Computed values

rev-vdW-DF2 gives the band of the symmetric Hf-O stretch of O bonded to C and Hf (one mode per cell) at the reacting site after the step O-Hf(OMe)3* → O-HfH(OMe)2* + H2C=O (earlier: Hf(OMe)4 monomer binds at O-H and loses OMe as MeOH) on α-cristobalite SiO2(101) surface with 4.9 single silanol groups per nm² (1.6 nm² surface cell) (remark: the product may have lower forms) an average length of the bonds undergoing the stretching vibration of 1.984 Å.
r²SCAN+rVV10 gives the band of the Mo-N stretch of N bonded to two C and Mo (mixed with the skeletal bend at C bonded to three C and N; the lower in wavenumber of 2 such; one mode per cell) at the reacting site after the step N-H* + Mo(NtBu)2(NMe2)2 → N-Mo(NtBu)2(NMe2)* + HNMe2 on β-Si3N4(0001) surface terminated with 6.0 NH2 and 6.0 NH per nm² (1.5 nm² surface cell) (remark: the product may have lower forms) an average length of the bonds undergoing the stretching vibration of 1.968 Å and a longitudinal Cartesian force constant between the bonded atoms of 17.6 eV/Å².